compound & space group & case & method & remark & result \\
\hline
GaAs (F-43m) with Be replacing 1.56% of the Ga atoms (3.4×10²⁰ cm⁻³) & - & periodic dopants in charge state q = 0, undoped lattice parameters from r2SCAN, w/o SOC & r²SCAN & not checked against measurements & energy of the conduction valley at L relative to the band edge (undoped host) 0.410 eV; change on doping in the energy of the conduction valley at L relative to the band edge -0.012 eV \\
the gas-phase ion-pair formation e⁻ + HfCp2Me2 → HfCpMe2⁺ + Cp⁻ + e⁻ & - & - & PBE0-D3(BJ)//ωB97X-D3(BJ) & not checked against measurements & thermochemical threshold energy at 0 K 8.52 eV \\
N on O's site in amorphous In-Ga oxide (In:Ga = 1:2) & - & at an O site originally bonded to Ga at 1.84 Å, Ga at 1.88 Å, In at 2.17 Å & HISS & a learned potential made the glass; not checked against measurements, and a related check on crystals missed; a single hole may be bound too weakly; one site in one model & transition level below conduction band (0/-1) 1.15 eV; transition level above valence band (0/-1) 2.57 eV \\
gaseous TeMeBr & - & - & PBE0-D3(BJ) & - & dipole moment 2.24 D; HOMO energy -6.15 eV; calculated HOMO-LUMO gap 3.78 eV; zero-point energy 97.8 kJ/mol; standard entropy at 298 K 326 J/(mol K); harmonic wavenumber of the strongest infrared band 263 cm-1 \\
SiO₂(101) (α-cristobalite, single SiOH: 4.9 nm⁻²) & - & C atom (in C4H13HfN2O; bonded to 3 H and N; C-N 1.45 Å) of the adsorbed product of the step O-Hf(C5H5)(NMe2)2* + H2O → O-Hf(NMe2)2(OH)* + CpH (earlier: HfCp(NMe2)3 binds at O-H and loses NMe2 as HNMe2), areal coverage of 0.61 per square nanometer & r2SCAN ΔSCF on r2SCAN+rVV10 geometries & its lab check passed, but had no case like this; the product may have lower forms & core-level C 1s binding energy (from the vacuum level of the adsorbate-free surface, calibrated to one measured line) 291.53 eV \\
H_i in a-Ga-Zn-O (Ga:Zn = 1:2) & - & - & HISS & a learned potential made the glass; not checked against measurements; some of its traps are shallow in r2SCAN, and may ionise in a larger cell & standard deviation over sites of the energy as a hydroxyl beside two trapped electrons less that as a hydride (charge -1) 0.33 eV \\
non-crystalline In-Ga oxide of metal composition In:Ga = 1:1 & - & In atom (with a share of the trapped electrons; neighbours O at 2.11, 2.19, 2.30 and 2.46 Å; nearest metal In at 2.93 Å; 3.68 Å from the defect) at interstitial H (charge -1; as a hydroxyl; nearest metals Ga at 2.3 Å, In at 2.5 Å, In at 2.7 Å, In at 2.7 Å and In at 2.9 Å) & LAK on r2SCAN geometries & such values missed their lab check, which had only other elements; a learned potential made the glass; metals trap two of the electrons, and in HSE06 such forms are almost never as stable as charge +1 & quadrupole coupling C_Q of ¹¹⁵In -324 MHz; field-gradient asymmetry η 0.64 \\
gaseous Mn(O2CH) & - & name: (formato)manganese & ωB97X-D3(BJ) & - & zero-point energy 0.632 eV; lowest harmonic wavenumber 234 cm-1; highest harmonic wavenumber 3067 cm-1 \\
gas-phase reaction AlH3(NMe3) + HF → AlH2F(NMe3) + H2 & - & - & ωB97M(2)//PBE0-D3(BJ) & not checked against measurements; the reactants first form a complex; the barrier from the reactants' complex may be much higher & activation enthalpy at 298 K (one step, from separated reactants) 0.2 kJ/mol \\
CCHCHCHCO* → CCHCCHCO* + H* on Co(0001) & - & - & rev-vdW-DF2 & - & C-H distance in the transition state (breaking bond) 1.61 Å; magnitude of the transition state's imaginary frequency (rigid slab) 809 cm-1; net Bader charge on the adsorbate in the transition state -1.45 e; zero-point correction to the forward barrier -0.18 eV \\
alpha-Al₂O₃ & R-3c & H in an interstitial position neighboring a Cl-for-O substitution, minimum-energy configuration at every charge state & HSE & not checked against measurements & change in formation energy at a hydrostatic volume change of -1.5% (charge 0) 396 meV; change in formation energy at a hydrostatic volume change of +1.5% (charge 0) -391 meV; change in formation energy at -2% biaxial strain in the (001) plane (charge 0) 1034 meV; change in formation energy at +2% biaxial strain in the (001) plane (charge 0) -1000 meV; change in formation energy at -1% strain under uniaxial stress along [100] in the most favourable orientation (charge 0) 158 meV; change in formation energy at +1% strain under uniaxial stress along [100] in the most favourable orientation (charge 0) -195 meV \\
gas-phase RhCl₃ + SiH₄ → RhH(SiH₃)Cl₃ oxidative addition transition state & - & singlet channel, step 2 out of 2 & ωB97X-D3(BJ) & - & Si-H distance (bond that the reaction breaks) 1.72 Å; Si-H Mayer bond order (bond that the reaction breaks) 0.44; Rh-Si distance (bond that the reaction forms) 2.25 Å; Rh-Si Mayer bond order (bond that the reaction forms) 0.76; Rh-H distance (bond that the reaction forms) 1.63 Å; Rh-H Mayer bond order (bond that the reaction forms) 0.47 \\
gaseous GaCl2(OiPr) & - & name: dichloro(isopropoxo)gallium & ωB97X-D3(BJ) & - & zero-point energy 2.765 eV \\
Lu2Ni2In & Cmmm & r2SCAN structure, axes c < a < b & r2SCAN + Boltzmann transport with a constant relaxation time & this method missed its lab check on Hall coefficients for a constant mean free path; a component's sign depends on the scattering that is assumed; so anisotropic that a polycrystal's value can lie far from the mean & ordinary weak-field Hall coefficient at 295 K (negative if electron-like) (field along a) -3.55 ×10⁻¹⁰ m³/C; ordinary weak-field Hall coefficient at 295 K (negative if electron-like) (field along b) -0.051 ×10⁻¹⁰ m³/C; ordinary weak-field Hall coefficient at 295 K (negative if electron-like) (field along c) -1.51 ×10⁻¹⁰ m³/C; ordinary weak-field Hall coefficient at 295 K (negative if electron-like) (averaged over directions) -1.71 ×10⁻¹⁰ m³/C \\
a-In–Ga–Zn–O with cation ratio In:Ga:Zn = 2:1:2 & - & O atom (bonded to 3 In; to 4 In without the defect; 2.85 Å from the defect) at an O vacancy (charge +2; the missing O was bonded to 2 In and 2 Zn; nearest metals Zn at 1.8 Å, In at 2.3 Å, Zn at 2.9 Å, In at 2.9 Å and Zn at 3.2 Å) & r²SCAN & such values missed their lab check; a learned potential made the glass; the sign means little, as η is near 1 & quadrupole coupling C_Q of ¹⁷O -4.71 MHz; field-gradient asymmetry η 0.92 \\
conversion of H₂O₂ and GeH(GeH₃)₃ to H₂O and GeH(GeH₃)₂(OGeH₃) in an aqueous medium & - & 1 M undissociated species in pure water, implicit solvent only & DLPNO-CCSD(T)/CBS//B3LYP-D4 plus ωB97M-V/SMD solvation & checked against only a few measurements & Gibbs energy of reaction at 25 °C -340.9 kJ/mol \\
Mo & Im-3m & - & GGA-PBEsol & not checked against measurements & Fermi surface area summed over both spins 52.1 Å⁻²; mean Fermi velocity 9.34 ×10⁵ m/s; density of states at the Fermi level 0.583 states/(eV atom) \\
hydroxylated monoclinic HfO2(-111), with 2.3 terminal OH and 2.3 bridging OH per nm² & - & band of the skeletal bend at C bonded to Mo and O (mixed with the skeletal bend at Mo bonded to five C and O; the 2nd highest in wavenumber of 3 such; one mode per cell) at the reacting site after the step Mo(CO)6 → Mo(CO)5* + CO, 1.3 nm² cell & r2SCAN+rVV10 & such values missed their lab check in r2SCAN+rVV10; the product may have lower forms & harmonic wavenumber 473 cm-1; harmonic wavenumber with D in place of H 472 cm-1 \\
gaseous Ir(MeCp)(C2H4) & - & name: (ethylene)(methylcyclopentadienyl)iridium & ωB97M-V//ωB97X-D3(BJ) & - & Ir 5d share of the orbital emptied by vertical ionization 49 %; C 2p share of the orbital emptied by vertical ionization 47 %; root-mean-square radius of the orbital emptied by vertical ionization 1.8 Å \\
SiO2 on the polar faces of 4H-SiC & - & Si atom (bonded to 3 C at 1.80 to 1.83 Å; 3.2 Å from the defect's centre; 1.1 Å into the 4H-SiC from the interface at the Si face (0001) of 4H-SiC) at interstitial C (charge +2; 1.4 Å into the amorphous SiO2 from the interface at the Si face (0001) of 4H-SiC) in a stack & HSE & one small model of the interface; a bond of the stack has broken & intrinsic-atomic-orbital (IAO) charge of Si (ground state) 1.14 e \\
reaction BN* → B* + N* on Si-terminated C54-TiSi₂(111) & - & - & rev-vdW-DF2 & the surface itself rearranges; the barrier may be too low, as DFT didn't follow the whole path & B-N distance in the transition state (breaking bond) 2.39 Å; magnitude of the transition state's imaginary frequency (rigid slab) 255 cm-1; net Bader charge on the adsorbate in the transition state -3.41 e; zero-point correction to the forward barrier -0.05 eV \\
diffusion of the interstitial C along the Σ3 (111)[1-10] symmetric tilt grain boundary in CsCl-type RhAl & - & - & r²SCAN & not checked against measurements & migration barrier (along [1-10]) 0.90 eV; migration barrier (along [11-2]) 0.90 eV; migration barrier in the easiest direction minus the bulk's 0.33 eV; migration barrier in the easiest direction minus the bulk's, plus the segregation energy -1.82 eV \\
gas-phase dissociative electron attachment e⁻ + LaCl2(NHMe) → LaCl(NHMe)⁻ + Cl & - & - & PBE0-D3(BJ)//ωB97X-D3(BJ) & not checked against measurements & thermochemical threshold energy at 0 K 4.52 eV \\
bare Pt(111) slab & - & reaction Hf(NMe2)4 → C8H23HfN4* + H* (by C-H scission; Hf(NMe2)4 = tetrakis(dimethylamido)hafnium) at a full inhibitor layer of aniline (bound by aniline → aniline*; 1.8 per nm²), less one molecule per cell,, lateral cell area: 1.67 nm² & optB88-vdW//r2SCAN+rVV10 & not checked against measurements & transition-state energy (relative to the separated reactants) -1.22 eV; activation barrier (from the adsorbed state) 0.95 eV; shift of the transition-state energy by the inhibitor (inhibited less uninhibited surface, each at its best site) 1.69 eV; reaction energy (from the separated reactants to the adsorbed products) -1.80 eV \\
non-crystalline In-Zn oxide of metal composition In:Zn = 2:1 & - & In atom (bonded to 6 O; 3.86 Å from the defect) at an O vacancy holding one H (charge +1; as H on metal; the missing O was bonded to 3 In; nearest metals In at 2.0 Å, In at 2.1 Å, In at 2.8 Å, In at 3.3 Å and In at 3.7 Å) & r²SCAN & such values missed their lab check, which had only other elements; a learned potential made the glass & quadrupole coupling C_Q of ¹¹⁵In -135 MHz; field-gradient asymmetry η 0.65 \\
the reaction PF3* → PF2* + F* on Rh(111) & - & - & rev-vdW-DF2 & this method missed its lab check & activation barrier from the adsorbed reactant 1.00 eV; energy of the transition state relative to the gas-phase reactant -0.81 eV \\
isolated neutral Na–Bi diatomic system & - & lowest electronic state found, unrestricted calculation & scalar-relativistic r2SCAN & - & expectation value of S² (0.6 Å apart) 0.00; expectation value of S² (0.7 Å apart) 0.00; expectation value of S² (0.8 Å apart) 0.22; expectation value of S² (0.9 Å apart) 0.00; expectation value of S² (1 Å apart) 0.00; expectation value of S² (1.1 Å apart) 0.00 \\
a-In–Ga–Zn–O with cation ratio In:Ga:Zn = 2:1:1 & - & O atom (bonded to 2 In and 1 Zn; 3.05 Å from the defect) at interstitial H (charge +1; as a hydroxyl; nearest metals Zn at 2.6 Å, In at 2.6 Å, In at 2.6 Å, Zn at 3.0 Å and Ga at 3.0 Å) & r²SCAN & not checked against measurements; a learned potential made the glass; without the cell's charged background, about 0.2 eV higher per unit of positive charge; with the core hole its sign may differ & initial-state O 1s binding-energy shift (relative to its element's mean in the defect-free film) -0.01 eV; initial-state O 1s binding-energy shift (relative to the same atom without the defect) 0.23 eV \\
oxygen vacancy near the a-HfO₂/a-InGa₃Zn₂O₈ interface & - & 6.3 Å into the amorphous InGa3Zn2O8 from interface 1, total charge +1, reaction: H in the O vacancy → the vacancy + H on a nearby anion & r2SCAN + harmonic transition-state theory & one path at one site in one model; the products have a lower arrangement; only H's modes are counted; no tunnelling; not checked against measurements & kinetic isotope effect on the reverse rate, hydrogen over deuterium (at 125 °C) 5.2; kinetic isotope effect on the reverse rate, hydrogen over deuterium (at 400 °C) 2.8 \\
bare Ru(0001) & - & reaction Ru(EtCp)2 → C14H17Ru* + H* (by C-H scission; Ru(EtCp)2 = bis(ethylcyclopentadienyl)ruthenium) at a full inhibitor layer of C6H6 (bound by C6H6 → C6H6*; 2.5 per nm²), less one molecule per cell,, 1.57 nm² cell, gas at 10 Pa & transition-state theory on r2SCAN+rVV10 & not checked against measurements; the inhibitors move aside, over an unknown barrier; with estimated vibrations & Arrhenius activation energy of the reaction from the adsorbed state (250 °C) 0.71 eV; log10 of the prefactor of the reaction from the adsorbed state in s⁻¹ (250 °C) 12.8; log10 of the rate constant of the reaction from the adsorbed state in s⁻¹ (250 °C) 6.0; log10 of the reverse rate constant in s⁻¹ (250 °C) -1.1; log10 of the reaction probability per collision (250 °C) -4.2 \\
bare wurtzite ZnO(10-10) surface & - & O atom (in ClMoO2; bonded to Mo, and to Zn of the surface) of the adsorbed product of the step MoO2Cl2 → MoO2Cl* + Cl*, areal coverage of 0.75 per square nanometer & r2SCAN ΔSCF on r2SCAN+rVV10 geometries & its lab check passed, but had no case like this; the product may have lower forms; less sure, as electrons probably drifted into a level that the hole pulls down & core-level O 1s binding energy (from the vacuum level of the adsorbate-free surface, calibrated to one measured line) 536.10 eV; core-level O 1s binding-energy shift (relative to the substrate's own line) 0.63 eV; final-state (screening) part of the O 1s shift (relative to the substrate's own line) -0.29 eV \\
(10-14)-oriented CoCl₂ surface & - & reaction Co(NMe3)* + 2 Cl* → Co vacancy + CoCl2(NMe3)(g) at a top Co atom (originally bonded to 5 Cl), lateral cell area of 1.49 nm² & ωB97M-V//r2SCAN+rVV10 & not checked against measurements & desorption energy of the etch product 3.00 eV \\